Within DFT (r2SCAN), substitutional N on an O site near the amorphous SiO2/amorphous InGaZnO4 interface (within non-crystalline InGaZnO4, 6.5 Å from interface no. 1) (remark: one site in one model; one charge is only metastable; the glass itself may hold the carrier; includes a wider rearrangement of the stack; an unsure charge correction; the same calculation in HSE06 missed its lab check) is found to have an ε(+4/+3) − E_VBM, a-InGaZnO4 of 1.85 eV.